| crystal | space group | case | method | remark | highest optical phonon frequency at Γ [cm-1] |
|---|---|---|---|---|---|
| Ba2 I1 O6 Tl1 | R-3 | - | MACE-MPA-0 (machine-learned potential) | without LO-TO splitting | 615 |
| O1 S8 W3 | Cmmm | at 8 GPa | PBEsol | without LO-TO splitting | 611 |
| Mg3HgO4 | P4/mmm | - | PBEsol | without LO-TO splitting | 573 |
| Al2 Ga1 In1 Sb4 | Amm2 | - | r²SCAN | without LO-TO splitting | 322 |